{"compound": "CsLiCd3O4", "space_group": "Cm", "system": "(010) surface, 5.6 Å film", "method": "TM", "ionization potential [eV]": 4.50}
{"compound": "CmAs", "system": "(001) film, about 12 Å thick, with Y for the outermost Cm", "method": "GGA-PBEsol", "electron work function [eV]": 4.00}
{"compound": "Hf6MnSn2", "space_group": "P-62m", "system": "neutral Sn monovacancy, pure-element reservoirs, 27-atom supercell", "method": "r²SCAN", "formation energy E_f [eV]": 3.56}
{"compound": "Hf2TlC", "space_group": "P63/mmc", "method": "GGA-PBEsol", "remark": "doubtful", "average DOS within approximately ±0.4 eV of the Fermi level [states/eV per atom]": 0.266}
{"compound": "CdZnS2", "space_group": "Pna21", "system": "(010) surface, 11.9 Å film", "method": "WC", "remark": "doubtful: it includes the strain energy of another functional's geometry", "γ_surf [J/m2]": 0.49}
{"compound": "defect chalcopyrite cadmium aluminum sulfide", "space_group": "I-4", "system": "Al-site Ge (site 2 of 2), 1 out of 10", "method": "GGA-PBEsol", "total spin magnetic moment of the cell [μ_B]": 0.979, "largest local spin magnetic moment μ_spin [μ_B]": 0.181}
{"compound": "rhombohedral tetracesium lead hexabromide", "system": "Pb-site Au, 1 out of 4", "method": "optPBE-vdW", "total spin magnetic moment of the cell [μ_B]": 1.006, "largest local spin magnetic moment μ_spin [μ_B]": 0.360}
{"compound": "In4ZrTe4", "space_group": "P-1", "method": "r²SCAN", "atomic volume [Å^3/atom]": 32.7}